Calculated properties

| compound | space group | case | method | remark | result |
|---|---|---|---|---|---|
| LuTaAs2 | No. 194 | - | optB88-vdW | - | volume 20.2 Å³ per atom |
| MgLu2HfO6 | No. 146 | - | mBEEF | doubtful | hole mass (harmonic mean over directions) 2.420 m_e |
| Nb5Cr | No. 65 | - | r2SCAN | without LO-TO splitting | highest zone-center phonon 245 cm⁻¹ |
| YTaAs | No. 139 | +0.75% (001) biaxial strain | PET-OMAD-S (machine-learned potential) | - | lowest optical phonon at the zone centre (negative if imaginary) 108.2 cm⁻¹ |
| TaVCu6Zn4 | No. 139 | - | r2SCAN | - | lattice constant a 3.755 Å; lattice constant c 21.82 Å; density 9.438 g/cm³; mean distance to the nearest neighbour 2.586 Å; shortest distance from Ta to its first shell of neighbours 2.655 Å; longest distance from Ta to its first shell of neighbours 2.696 Å |
| HgSnCl6 | No. 148 | - | AM05 | - | mean electronic relative permittivity 4.608; long-wavelength refractive index (mean over directions) 2.147 |
| HgBe3S2Se2 | No. 35 | - | HISS | - | hole mass (harmonic mean over directions) 0.448 m_e; shear modulus (Hill average) 41.99 GPa; Young's modulus (Hill average) 107.8 GPa; highest zone-centre vibration of the computed cell 560.5 cm⁻¹; Poisson's ratio (Hill average) 0.283; longitudinal speed of sound in a polycrystal 5.198 km/s |
| InGa4PAs4 | No. 160 | - | PBEsol | without LO-TO splitting | highest zone-center phonon 353 cm⁻¹ |
| In3BP4 | No. 25 | - | HSE06 | - | theoretical smallest direct gap 1.208 eV |
| Ga4N3P | No. 156 | - | PBEsol | without LO-TO splitting | highest zone-center phonon 644 cm⁻¹ |
| CuHfN2 | No. 141 | - | PBEsol | - | theoretical band gap 0.00 eV |
| CaAlNi4 | No. 216 | - | LAK | - | formation energy -0.10 eV per atom |
| Ta2Si | No. 140 | - | HISS | - | volume 15.9 Å³ per atom |
| Ti2MoPd | Fm-3m | - | HSE12s | - | density of states within about 0.2 eV of the Fermi level 0.281 states/eV per atom; mean Fermi velocity 4.753 10⁵ m/s |
| KLiTa2O6 | No. 25 | - | PBEsol | doubtful | hole mass (harmonic mean over directions) 1.648 m_e |
| LaLiO2 | R-3m | - | PBEsol | - | lowest optical phonon at the zone centre (negative if imaginary) 162.3 cm⁻¹; mean electronic relative permittivity 3.604; long-wavelength refractive index (mean over directions) 1.899; birefringence (extraordinary less ordinary index) -0.280 |
| CaZnAl | No. 12 | - | WC | - | formation energy -0.32 eV per atom |
| HfSe2Br2 | No. 12 | - | vdW-DF-cx | doubtful: it includes the strain energy of another functional's geometry | formation energy -1.30 eV per atom |
| HSbS2 | No. 12 | +0.8% (010) biaxial strain | PBEsol+D3(BJ) | - | theoretical smallest direct gap 1.124 eV |
| delafossite CuFeO2 | - | - | BEEF-vdW | - | lowest optical phonon at the zone centre (negative if imaginary) 110.7 cm⁻¹ |
| ZrTi2Se6 | No. 164 | -3.6% [1-100] uniaxial strain | HSE06+D3(BJ) | - | volume 20.9 Å³ per atom |
| rhombohedral WS2 | - | +4.5% shear deformation between [11-20] and [0001] | rVV10 | - | lowest optical phonon at the zone centre (negative if imaginary) 278.8 cm⁻¹ |
| LaPtNi | No. 74 | - | PBEsol | without LO-TO splitting | highest zone-center phonon 226 cm⁻¹ |
| WZrSi2 | P21/m | - | PET-OMat-S (machine-learned potential) | - | volume 15.8 Å³ per atom |